Computed values

| Formula | Case | Method | Remark | Result |
|---|---|---|---|---|
| clean (010)-oriented NiSi surface (Pnma convention, b shorter than a and c) | surface Ni atom (bonded to 5 Si, and to Al of the adsorbate; 0.1 Å below the adsorbate-free surface's top heavy atom) beside intact adsorbed AlEt3, coverage 0.89 per nm² | r²SCAN ΔSCF on r²SCAN+rVV10 geometries | its lab check passed, but had no case like this; the thin slab distorts; the surface is metastable, as it has a lower form; at best metastable, as a reacted form is lower | core-level Ni 2p3/2 binding-energy shift (relative to the substrate's own line) -0.56 eV; initial-state part of the Ni 2p3/2 shift (relative to the substrate's own line) -0.58 eV; final-state (screening) part of the Ni 2p3/2 shift (relative to the substrate's own line) 0.02 eV |
| hydrogen-passivated Si(100)-2×1 surface with a single H on every dimer atom | Ni atom (in C10H10Ni; bonded to 8 C) of reacted NiCp2 (inserted into a surface Si-Si bond), coverage 0.85 per nm² | HSE06 ΔSCF on r²SCAN+rVV10 geometries | not checked against measurements; other products may be lower; less sure for a transition metal in a compound | core-level Ni 2p3/2 binding-energy shift (relative to Ni bonded to 4 C in gaseous Ni(CO)4) -3.13 eV |